Computed values

Calculations on rhombohedral manganese iron sulfide (Mn3FeS6) [#148] with derived from the RPA on formation and cohesion (on r2SCAN's orbitals) yield a mass-specific heat of formation −ΔHf/m from the RPA of 1.732 kJ/g.

With derived from the RPA on formation and cohesion (on r2SCAN's orbitals), we obtain for cubic CoSeS [#198] a mass-specific heat of formation −ΔHf/m from the RPA of 0.591 kJ/g.

With derived from the RPA on formation and cohesion (on r2SCAN's orbitals), we obtain for lautite (CuAsS) [Pnma] a mass-specific heat of formation −ΔHf/m from the RPA of 0.406 kJ/g.

With derived from the RPA on formation and cohesion (on r2SCAN's orbitals), we obtain for tetragonal ordered ZnTe0.2S0.8 [#119] a mass-specific heat of formation −ΔHf/m from the RPA of 1.506 kJ/g.